Calculated properties

According to r²SCAN, SnGe2 (101) in I41/amd (8.2 Å film with H-terminated surfaces) has a valence band maximum below the vacuum level of 4.5 eV.

At the r²SCAN+SOC level, Nb5W2 in I4/mmm shows an average DOS within approximately ±0.2 eV of the Fermi level of 0.947 states/eV per atom.

At the MACE-MPA-0 (machine-learned potential) level, Cs3PtO4 in I4/mmm shows an atomic volume of 24 Å³/atom.

According to LDA, HfZn3Al2Ga in C2/m (remark: doubtful: it includes the strain energy of another functional's geometry) has a formation energy referenced to the R-3m phases of HfZn3Ga3 and HfZn3Al3 of -4.693 meV/atom.